DFT results

DFT (r2SCAN) run on MgAg6Au [P4/mmm, No. 123] finished: real relative permittivity (n² − k²) at 633 nm = -17, dielectric loss factor ε″ at 633 nm wavelength = 3.0
DFT (r2SCAN) run on Zr6PdSb2 [P-62m] finished: reflectivity at 450 nm = 49 %, reflectivity at 550 nm = 54 %, reflectivity at 633 nm = 53 %, reflectivity at 650 nm = 53 %
DFT (r2SCAN) run on Hf5Ga [Cmmm, No. 65] finished: Fermi-level density of states g(EF) in the presence of SOC = 1.00 per eV per atom
DFT (r2SCAN) run on Sc4AgIn [C2/m, No. 12] finished: total magnetic moment per atom = 0.6 μB/atom